DFT results

The band of the bend of OH bonded to Si (the 3rd highest in wavenumber of 6 such; one mode per cell) at the reacting site before the step Si-O-H* + HfCl4 → Si-O-HfCl3* + HCl (earlier: SiCl4 binds at O-H and loses Cl as HCl, then H2O replaces the grafted group's Cl with OH, releasing HCl (three times)) on Q³ α-cristobalite SiO2(101) surface (4.9 SiOH nm⁻²) (cell area 1.6 nm²) was studied in r2SCAN+rVV10 (remark: not checked against measurements), where its absolute IR intensity A per cell (E-field perpendicular to the surface) equals 17 km/mol.